Mg2NiPdO6 (R3) was studied in PBEsol (remark: doubtful: two programs disagree under PBEsol), where its electron effective mass m* equals 4.42 m0.
Sc2InGaO6 (R-3) was studied in r²SCAN, where its electron effective mass m* equals 0.46 m0.
KAsSeO6 (#149) was studied in MS-B86bl, where its electron effective mass m* equals 0.63 m0.
Within WC, Mg2Zn3S3Te2 (R3m) is found to have an electron effective mass m* of 0.17 m0.
Within PBEsol, Li2RaGeTeSe3 (#8) is found to have an electron effective mass m* of 0.37 m0.
InAl2Ga2BP6 (#8) was studied in r²SCAN-L, where its electron effective mass m* equals 0.23 m0.
ZnHfN2 (#122) was studied in EV93, where its electron effective mass m* equals 0.65 m0.
Within LDA, gamma-TaNO (remark: doubtful) is found to have an electron effective mass m* of 1.09 m0.
A 2D form of ordered Hf0.25Zr0.75Se2 (#166) (3L) was studied in HSE06+D3, where its electron effective mass m* equals 0.34 m0.
Ba2Zn2PBiO (#1) was studied in r²SCAN, where its electron effective mass m* equals 0.25 m0.
Within HSE12, a 2D form of Hf3PtS8 (#10) (2L) is found to have an electron effective mass m* of 0.52 m0.
Within r²SCAN, Sr3PbBa2B2N6 (#107) is found to have an electron effective mass m* of 0.75 m0.
LaAl3S6 (#146) was studied in OFR2, where its electron effective mass m* equals 0.34 m0.
Zn2SnGeAs4 (#82) was studied in r²SCAN+D3(BJ), where its electron effective mass m* equals 0.04 m0.
Within PBEsol, In3P2As (#5) (remark: doubtful: the gap is so narrow that the bands may be inverted) is found to have an electron effective mass m* of 0.02 m0.
Pb2SeO4F2 (C2/c) was studied in PBEsol, where its electron effective mass m* equals 1.00 m0.
YBiO2I2 (P4mm) was studied in LDA, where its electron effective mass m* equals 0.24 m0.
Within r²SCAN, Li4Hf3TiRh4Pb4 (P-43m) (remark: doubtful) is found to have an electron effective mass m* of 3.23 m0.
A sheet of TeSe2 (C2/m) (4 layers) was studied in rVV10, where its electron effective mass m* equals 0.17 m0.
Zn2SiO4 (zinc orthosilicate) (#121) was studied in SCAN, where its electron effective mass m* equals 0.36 m0.
ordered Cs0.875Na0.125Te (#8) was studied in SG4, where its electron effective mass m* equals 0.76 m0.
Within PBEsol, AlGaGe2O7 (Cc) is found to have an electron effective mass m* of 0.34 m0.
Within mBEEF, K2LiRhH6 (#225) is found to have an electron effective mass m* of 0.64 m0.
Within OFR2, Ga4BNP4 (#8) is found to have an electron effective mass m* of 0.33 m0.